Simulation summary

| formula | symmetry | system | theory | result |
|---|---|---|---|---|
| Li4K4TeSe3 | #6 | - | PBEsol | volume 24 Å³ per atom |
| Ta2SrBa3O9 | #164 | -1.2% biaxial strain in the (10-10) plane | PET-OMat-S (machine-learned potential) | min. optical phonon freq. at Γ (imag. as negative) -90.17 1/cm |
| NbSi5Mo2Ru4 | #139 | - | PBEsol | volume 13 Å³ per atom |
| In2SrI4 | #12 | at 4 GPa | PBEsol | min. optical phonon freq. at Γ (imag. as negative) 33.35 1/cm; average high-frequency dielectric constant 8.405; direction-averaged n(0) 2.899 |
| tetragonal FeSi2 | - | +2% uniaxial strain along [001], other dimensions held | HSEsol | electronic density of states near the Fermi level (within about 0.2 eV) 0.300 states/eV per atom; average vF 3.064 10⁵ m/s; strain energy 7.534 meV per atom; uniaxial stress (+ tensile, − compressive) 10.21 GPa |
| BaCd2O3 | P-3m1 | - | WC | E_f -1.5 eV atom⁻¹ |
| Y2AuO2 | I4/mmm | - | HSE06 | calculated bandgap energy 0.0 eV |
| HfMoSn2S8 | C2/m | +0.75% biaxial strain in the (010) plane | r2SCAN | unit cell dimension a 12.71 Å; b-axis length 7.386 Å; lattice parameter c 7.141 Å; theoretical density 4.553 g/cc; average nearest-neighbour interatomic distance 2.488 Å; shortest Sn–neighbor distance in the first coordination shell 2.577 Å |
| AlZn2Ca | #166 | - | rev-vdW-DF2 | electronic density of states near the Fermi level (within about 0.2 eV) 0.445 states/eV per atom; average vF 7.010 10⁵ m/s |
| Zn3LaSi | #99 | - | MACE-MPA-0 (machine-learned potential) | C44 52.71 GPa; Poisson's ratio (Hill) 0.251; longitudinal sound velocity vl (polycrystalline) 4.659 km/s; vt (polycrystal) 2.685 km/s; θD^el 331.6 K |
| ZrHf2Mg3O9 | #65 | - | PBEsol | volume 14 Å³ per atom |
| α-ZnP2 | #96 | +2% biaxial strain in the (001) plane | PBEsol | strain energy 6.561 meV per atom; mean in-plane normal stress in the tension-positive convention 2.669 GPa |